DFT results

Calculations on Nb₅Ti [C2/m] with HSE06 yield a density of states within about 0.2 eV of the Fermi level of 1.127 states/eV per atom.

Calculations on Zn₂Au₃Mo [P4/mmm] (on the lattice of MoRh3Zn2) with HSE06 yield a density of states within about 0.2 eV of the Fermi level of 0.347 states/eV per atom.

With vdW-DF-cx, we obtain for Ta₂ZrHfSi₂ [I4mm] a density of states within about 0.2 eV of the Fermi level of 0.493 states/eV per atom.

Calculations on Ti₃Zr₃Ge₂As [P6̄2m] (+2% biaxial strain in the (0001) plane, other dimensions held) with HISS yield a density of states within about 0.2 eV of the Fermi level of 0.245 states/eV per atom, an energy relative to the unstrained cell of 16.05 meV/atom and a mean in-plane stress, positive in tension of 6.869 GPa.

With r²SCAN, we obtain for WBaF₆ [Fm3̄m] (+2% uniaxial strain along [001]) (remark: doubtful: the average over energy may be far from the value at the Fermi level itself, and can even change the other way) a density of states within about 0.2 eV of the Fermi level of 1.972 states/eV per atom.

With r2SCAN-L, we obtain for kagome iron germanide a density of states within about 0.2 eV of the Fermi level of 0.728 states/eV per atom, a spin polarisation near the Fermi level of -31.72 % and a largest spin moment on one atom of 1.534 μB. In the lab, it shows an ordered moment of 1.67 μB (hexagonal, for Fe, 4.2 K).

With r2SCAN+SOC, we obtain for CoTi₂ [I4/mmm] a density of states within about 0.2 eV of the Fermi level of 0.769 states/eV per atom, a largest spin moment on one atom of 1.237 μB and a largest orbital moment on one atom, in size of 0.038 μB.

With MS-B86bl, we obtain for 4H-copper a density of states within about 0.2 eV of the Fermi level of 0.310 states/eV per atom and an energy relative to the fcc structure of -0.41 meV/atom.

Calculations on Ga₅HfTi₂ [I4mm] with HSE06 yield a density of states within about 0.2 eV of the Fermi level of 0.431 states/eV per atom.

Calculations on Sn3Se4Te2 [P-3m1] (-0.8% uniaxial strain along [11-20]) with r2SCAN+D3(BJ) yield a density of states within about 0.2 eV of the Fermi level of 0.159 states/eV per atom, an energy relative to the unstrained cell of 0.359 meV/atom and a uniaxial stress, positive in tension of -0.534 GPa.

With TM, we obtain for AlY₃N [Pm3̄m] (-1.6% biaxial strain in the (111) plane) a density of states within about 0.2 eV of the Fermi level of 0.394 states/eV per atom, an energy relative to the unstrained cell of 7.556 meV/atom and a mean in-plane stress, positive in tension of -3.540 GPa.

Calculations on CrB-type vanadium monoboride (+1.2% biaxial strain in the (100) plane) with optB88-vdW yield a density of states within about 0.2 eV of the Fermi level of 0.329 states/eV per atom, a mean Fermi velocity of 3.827 10⁵ m/s, an energy relative to the unstrained cell of 4.949 meV/atom and a mean in-plane stress, positive in tension of 7.053 GPa.

Calculations on ScYB₄ [Immm] with vdW-DF-cx yield a density of states within about 0.2 eV of the Fermi level of 0.333 states/eV per atom.

Calculations on Sn₂Te [P6₃/mmc] (on the lattice of Pt2Te) with r2SCAN+SOC yield a density of states within about 0.2 eV of the Fermi level of 0.434 states/eV per atom.

Calculations on AlAuCaSi₂ [I4̄m2] with r²SCAN yield a density of states within about 0.2 eV of the Fermi level of 0.199 states/eV per atom.

Calculations on Fe₂MgSiP [I4mm] (on the lattice of CdFe2SiP) with vdW-DF-cx yield a density of states within about 0.2 eV of the Fermi level of 0.722 states/eV per atom.